Crystal & System & Method & Remark & Core-level Ru 3d5/2 binding-energy shift (relative to the substrate's own line) [eV] \\
\hline
clean RuAl(110) & surface Ru atom (bonded to 6 Al and 4 Ru, and to Si and I of the adsorbate; 0.3 Å above the adsorbate-free surface's top heavy atom) beside reacted SiI4 (split into ISi (on Ru) and 3 × I (on Ru)), areal coverage of 1.00 per square nanometer & RPBE ΔSCF on r2SCAN+rVV10 geometries & its lab check passed, but had no case like this; other products may be lower & 0.40 \\